Calculated properties

Compound & Case & Functional & Remark & ¹⁷O QCC (C_Q) [MHz] & EFG tensor asymmetry \\
\hline
amorphous InGaZnO4 (cooled at 3 K/ps) & O atom (bonded to 2 Ga and 2 Zn; 3.45 Å from the defect) at interstitial H (charge -1; as a hydroxyl; nearest metals Ga at 2.6 Å, Ga at 2.6 Å, Zn at 3.1 Å, Zn at 3.1 Å and Zn at 3.2 Å) & DFT-r2SCAN & such values missed their lab check; a learned potential made the glass; metals trap two of the electrons, and in HSE06 such forms are almost never as stable as charge +1; includes a lasting rearrangement of the glass & 2.83 & 0.57 \\